Crystal	Space group	Method	Calculated energy band gap [eV]
Cu2HgGeS3Se	Cm	EV93	0.31